GGA-PBEsol predicts that C14 ScRu2 (remark: not checked against measurements) has an aa component of the squared intraband plasma frequency, (ħω_p,aa)² of 13.3 eV² and a (ħω_p,c)² of 24.3 eV². RPBE predicts that C54 TiSi2 (Fddd) (with a the shortest axis and c the longest) (remark: not checked against measurements) has an aa component of the squared intraband plasma frequency, (ħω_p,aa)² of 26.9 eV², a square of the intraband plasma energy along the b axis of 26.5 eV² and a (ħω_p,c)² of 23.1 eV². r²SCAN predicts that Al3Ni (Pnma) (remark: not checked against measurements) has an aa component of the squared intraband plasma frequency, (ħω_p,aa)² of 22.0 eV², a square of the intraband plasma energy along the b axis of 29.5 eV² and a (ħω_p,c)² of 22.5 eV². r2SCAN + SOC gives B2 PdCu (Pm-3m, No. 221) (remark: not checked against measurements) a (ħω_p)² of 33.5 eV².